Computed values

TlCu3O2 (P-3m1), (0001) surface; r²SCAN+rVV10; ionisation energy: 4.3 eV
Pb<sub>2</sub>InTe<sub>2</sub>Br (Cmcm); r²SCAN+rVV10; volume per atom: 34 A^3/atom